DFT results

At the hybrid DFT (HSE06) level, Nb_{Ge} in zinc-blende Ge₀.₅Si₀.₅ (ordered model, q = +1, Nb relaxed off-site) (remark: from a small supercell, whose images affect the defect strongly) shows a length of each of the 3 shortest Nb–Si contacts, counting neighbors of Nb and of its unrelaxed position of 2.46 Å, a Nb–Si stretching force constant for the 3 nearest Si atoms among the neighbors of Nb and of its initial site of 10.3 eV/Å², a niobium–silicon separation for the 4th closest Si in the combined coordination environment of Nb and its unrelaxed site of 2.79 Å and a Nb–Si stretching force constant for the 4th nearest Si among the neighbors of Nb and of its initial site of 2.9 eV/Å².